| formula | symmetry | system | theory | remark | result |
|---|---|---|---|---|---|
| AuSn5Sb4(100) surface | I4/mmm | 8.5 Å thin film | optB88-vdW | - | WF 4.8 eV |
| Sc2CuGe2(010) surface | C2/m | 4.0 Å thin film | vdW-DF3-opt1 | doubtful: it includes the strain energy of another functional's geometry | surface energy γ 1.7 J/m2 |
| NaC | Immm | (010) surface, 10.8 Å film | hybrid DFT (HSE06) | - | theoretical Eg 4.6 eV |
| ordered In0.75Al0.25P0.625As0.375 | P1 | N replacing P (site 3 of 5), on 1 of 10 sublattice sites | DFT (LDA) | doubtful: it includes the strain energy of another functional's geometry | energy of substitution 0.7 eV |